Computed values

[r²SCAN] Al2MgO4(100) surface (Fd-3m, No. 227), spinel structure, 16.2 Å slab, relaxed in the 1×1 cell, a corrugated cut whose sides interlock by 0.22 Å, with O outermost on both sides (remark: the slab may have begun to change phase, so it may depend on the thickness; may be a surface state): depth of the highest filled level below the vacuum level = 7.57 eV
[r²SCAN] TaLiO3(11-20) surface (R3c, No. 161), LiNbO3-type structure, 15.4 Å slab, relaxed in the 1×1 cell, a cut that shares one atomic plane's atoms between the two sides, with Li and Ta outermost on both sides (remark: may depend on the slab's thickness; the slab may have begun to change phase, so it may depend on the thickness; may be a surface state): depth of the highest filled level below the vacuum level = 7.47 eV
[r²SCAN] MgF2(101) surface (P42/mnm, No. 136), rutile-type structure, 17.7 Å slab, relaxed in the 1×1 cell, cut between atomic planes 1.00 Å apart, with F outermost on both sides (remark: may be a surface state): depth of the highest filled level below the vacuum level = 8.79 eV
[r²SCAN] HfO2(001) surface (P21/c, No. 14), baddeleyite structure, axes a < b < c, β = 100°, 15.6 Å slab, cut between atomic planes 0.21 Å apart, with O outermost on both sides, reconstructed in a cell of 5.11 × 10.36 Å (remark: may be a surface state): depth of the highest filled level below the vacuum level (the lower of its 2 distinct values) = 7.92 eV, depth of the highest filled level below the vacuum level (the higher of its 2 distinct values) = 7.99 eV
[r²SCAN] Al2O3 (R-3c, No. 167), decohesion at a (01-12) layer of interstitial hydrogen atoms, corundum-type structure, 8.2 H per nm² or 2 per primitive cell of the plane, neutral cell, cut between atomic planes 1.35 Å apart, with O outermost on both sides, with H on the relaxed surface after cleaving (remark: may depend on the slab's thickness; may be a surface state): depth of the highest filled level below the vacuum level (of the face with H) = 5.84 eV
[r²SCAN] CeO2(111) surface (Fm-3m, No. 225), fluorite-type structure, 15.7 Å slab, relaxed in the 1×1 cell, cut between atomic planes 1.57 Å apart, with O outermost on both sides (remark: may be a surface state): depth of the highest filled level below the vacuum level = 6.58 eV
[r²SCAN] PbS(100) surface (Fm-3m, No. 225), 17.9 Å slab, relaxed in the 1×1 cell, cut between atomic planes 2.99 Å apart, with Pb and S outermost on both sides (remark: may depend on the slab's thickness; may be a surface state): depth of the highest filled level below the vacuum level = 4.57 eV
[r²SCAN] Si (Fd-3m, No. 227), decohesion at a (111) layer of interstitial hydrogen atoms, 15.61 H per nm² or 2 per primitive cell of the plane, neutral cell, cut between atomic planes 2.36 Å apart, with H on the relaxed surface after cleaving (remark: may be a surface state): depth of the highest filled level below the vacuum level (of the face with H) = 4.85 eV